According to r2SCAN, Ag7Zn2Ga2 (Imm2) has a L* value of 87, a CIELAB a* of 3, a CIELAB b* of 5 and a C*ab of 6.
According to r2SCAN, MgPdAu (Cm) has a L* value of 81, a CIELAB a* of 0.00, a CIELAB b* of 6 and a C*ab of 6.
According to r2SCAN, Ti2InC (R3m) has a L* value of 74, a CIELAB a* of 0.00, a CIELAB b* of 1 and a C*ab of 1.
According to r2SCAN, Co4Pt (I4/m) has a L* value of 83, a CIELAB a* of 2, a CIELAB b* of 1 and a C*ab of 2.
At the r2SCAN level, Ti2AlSi3 (Amm2) shows a L* value of 76, a CIELAB a* of 1, a CIELAB b* of -1 and a C*ab of 1.
According to r2SCAN, YNi4As2 (R-3m) has a L* value of 74, a CIELAB a* of 4, a CIELAB b* of 10 and a C*ab of 11.
At the r2SCAN level, Mg5ZnIn2 (I4/mmm) shows a L* value of 95, a CIELAB a* of 0.00, a CIELAB b* of 0.00 and a C*ab of 0.00.
According to r2SCAN, YZn2Ga (P6_3/mmc) has a L* value of 84, a CIELAB a* of -1, a CIELAB b* of 3 and a C*ab of 4.
At the r2SCAN level, Y2Pd3Au4 (C2/m) shows a L* value of 74, a CIELAB a* of -1, a CIELAB b* of 1 and a C*ab of 1.
According to r2SCAN, Pt3Zn2Al (P-3m1) has a L* value of 78, a CIELAB a* of 5, a CIELAB b* of 16 and a C*ab of 16.
According to r2SCAN, La3PdO (Pnma) has a L* value of 79, a CIELAB a* of -1, a CIELAB b* of 16 and a C*ab of 16.
According to r2SCAN, NaAg2Cd4 (I4/mmm) has a L* value of 90, a CIELAB a* of 2, a CIELAB b* of 0.00 and a C*ab of 2.
At the r2SCAN level, La2NiAu2 (C2/m) shows a L* value of 78, a CIELAB a* of 2, a CIELAB b* of 2 and a C*ab of 2.
According to r2SCAN+rVV10, CoN2Se2 (C2/m) has a L* value of 69, a CIELAB a* of -6, a CIELAB b* of -2 and a C*ab of 6.
At the r2SCAN level, Sc6PS5 (C2/m) shows a L* value of 69, a CIELAB a* of 14, a CIELAB b* of 60 and a C*ab of 62.
According to r2SCAN, Ca6In5 (Immm) has a L* value of 76, a CIELAB a* of 3, a CIELAB b* of -3 and a C*ab of 4.
At the r2SCAN level, BaCa3Ni (Pm-3m) shows a L* value of 75, a CIELAB a* of 7, a CIELAB b* of -7 and a C*ab of 10.
According to r2SCAN, half-Heusler MgCuSb has a L* value of 74, a CIELAB a* of -1, a CIELAB b* of -5 and a C*ab of 5.
At the r2SCAN level, MnCo2GaN (P4/mmm) shows a L* value of 71, a CIELAB a* of 6, a CIELAB b* of 2 and a C*ab of 7.
According to r2SCAN, BaSr3Mg4 (P4/mmm) has a L* value of 81, a CIELAB a* of -5, a CIELAB b* of 1 and a C*ab of 6.
At the r2SCAN level, BaMg2NiZn (P4/mmm) shows a L* value of 75, a CIELAB a* of -1, a CIELAB b* of -4 and a C*ab of 4.
According to r2SCAN, YMg2Pd4Sn (R-3m) has a L* value of 76, a CIELAB a* of 11, a CIELAB b* of 3 and a C*ab of 12.
According to r2SCAN, Ca3Zn2In3 (Cmcm) has a L* value of 82, a CIELAB a* of -3, a CIELAB b* of 8 and a C*ab of 8.
At the r2SCAN level, TiMoGaC (P6_3mc) shows a L* value of 75, a CIELAB a* of 1, a CIELAB b* of -4 and a C*ab of 5.